saddle-point configuration for an inward S hop at the Si-terminated ZrSi2(021) surface, axes c < a < b, 1.6 S atoms/nm², between its most stable site up to 2.58 Å deep and that 2.58 to 5.16 Å deep by rev-vdW-DF2 (remark: the saddle leads to a state with a displaced host atom) -> lower of the two S vibrational frequencies perpendicular to the path (host atoms fixed) 198 cm^-1, wavenumber ν̃ of the higher of two localised S modes across the path in a static lattice 288 cm^-1